Calculated properties

| Compound | Space group | Case | Theory | Remark | Result |
|---|---|---|---|---|---|
| Sc8BiSbTe6 | No. 42 | +1% [010] uniaxial strain | SevenNet-0 (machine-learned potential) | - | volume 26.0 Å³ per atom |
| HfZr3S3Se5 | No. 8 | - | r2SCAN+D3(BJ) | doubtful | mean electron effective mass 0.58 electron masses |